First-principles data

We ran r2SCAN on InAl3P3Sb [Pmm2] (-1% uniaxial strain along [001]) and found that its longest distance from Al to its first shell of neighbours is 2.609 Å and its mean transverse strain is 0.336 %.

We ran PBEsol on Fe2AlB2 [Cmmm, orthorhombic] and found that its longest distance from Al to its first shell of neighbours is 2.264 Å.

When In2AlPAs2 [Pm, monoclinic] (-1% strain applied along the [001] axis) is calculated with r2SCAN, the longest distance from Al to its first shell of neighbours is 2.554 Å and the mean transverse strain is 0.227 %.

We ran r2SCAN on AlGa3P2As2 [Cm, monoclinic] (2 GPa) and found that its longest distance from Al to its first shell of neighbours is 2.433 Å and its change in volume is -2.313 %.

When Ru4NiAl5 [C2/m, monoclinic] (+3% strain applied along the [010] axis) is calculated with r2SCAN, the longest distance from Al to its first shell of neighbours is 3.032 Å and the mean transverse strain is -0.677 %.

When C6H6AlIO2 [P-1, triclinic] (1 GPa) is calculated with HSE06+D3, the longest distance from Al to its first shell of neighbours is 1.713 Å and the change in volume is -7.442 %.

We ran r2SCAN on Mg2AlSi2 [Immm, orthorhombic] (+1.6% strain applied along the [010] axis) and found that its longest distance from Al to its first shell of neighbours is 2.567 Å and its mean transverse strain is -0.329 %.

We ran r2SCAN on Ag2Al [Pmmn] (-1.5% biaxial strain in the (001) plane) and found that its longest distance from Al to its first shell of neighbours is 2.923 Å and its strain normal to the (001) plane is 1.498 %.

When Ta2IrAl5 [C2/m] (+2.4% uniaxial strain along [010]) is calculated with r2SCAN, the longest distance from Al to its first shell of neighbours is 2.873 Å and the mean transverse strain is -0.595 %.

When GaAl4AsSb4 [Imm2, orthorhombic] (3 GPa) is calculated with r2SCAN, the longest distance from Al to its first shell of neighbours is 2.638 Å and the change in volume is -4.565 %.

We ran r2SCAN on Sr2NiAuAl4 [Amm2, orthorhombic] and found that its longest distance from Al to its first shell of neighbours is 2.997 Å.

When BAl6P2As5 [Imm2] (-0.5% biaxial strain in the (001) plane) is calculated with r2SCAN, the longest distance from Al to its first shell of neighbours is 2.431 Å and the strain normal to the (001) plane is 0.419 %.